| Formula | Space group | Method | Cd4Te3Se–Cd4Te3S mixing energy (P-43m endmembers as reference) [meV atom⁻¹] |
|---|---|---|---|
| Cd8Te6SeS | F-43m | LAK | 0.800 |